Simulation summary

At the r2SCAN level, LiO8 [P-1] shows a mean density of states in a window of roughly ±0.4 eV centred on E_F of 0.300 states/eV per atom.
At the PBEsol level, a Mn_Ir^0 center in IrMn3 [Pm-3m] (32-atom supercell) shows a mean density of states in a window of roughly ±0.4 eV centred on E_F of 1.411 states/eV per atom, a spin polarization near the Fermi level of 4.93 %, a cell spin magnetic moment of 8.585 μ_B and a largest local spin magnetic moment μ_spin of 0.743 μ_B.
At the HSE06 level, a Mg_Sr center in ZnPtSrBa [R3m] (1 out of 7) shows a mean density of states in a window of roughly ±0.4 eV centred on E_F of 0.572 states/eV per atom.
At the HSE06 level, VTiNb2O8 [Imm2] shows a mean density of states in a window of roughly ±0.4 eV centred on E_F of 0.146 states/eV per atom, a spin polarization near the Fermi level of 96.33 % and a largest local spin magnetic moment μ_spin of 1.773 μ_B.
At the r2SCAN level, a V_Pd^0 center in CmPd3 [Pm-3m] (32-atom supercell) (remark: doubtful) shows a mean density of states in a window of roughly ±0.4 eV centred on E_F of 0.397 states/eV per atom.
According to HISS, Fe substituting for Ru in Ca2RuIr3Si4 [P-4m2] (1 in 4) has a mean density of states in a window of roughly ±0.4 eV centred on E_F of 0.304 states/eV per atom.
According to SG4, BiGa3 [P4mm] (remark: doubtful) has a mean density of states in a window of roughly ±0.4 eV centred on E_F of 0.481 states/eV per atom.
According to HSE06+D3(BJ), a Sb_Pt center in sudovikovite (PtSe2) (1 out of 9) has a mean density of states in a window of roughly ±0.4 eV centred on E_F of 0.196 states/eV per atom.